DFT results

α-quartz SiO2 in P3_221, defect pair of the lithium interstitial and aluminum on the silicon site, charge -1, spin 1/2, about C1 symmetry, nucleus: O with 2 Si at 1.60 to 1.67 Å, 1.67 Å from the atom with the most spin by HSE (remark: this charge is never the stable one) → ¹⁷O principal hyperfine coupling constant (smallest in magnitude) -82.7 MHz, intermediate-magnitude principal value of the ¹⁷O hyperfine tensor -84.3 MHz, largest-magnitude principal value of the ¹⁷O hyperfine tensor -128 MHz, core contribution to the ¹⁷O Fermi contact term 10.2 MHz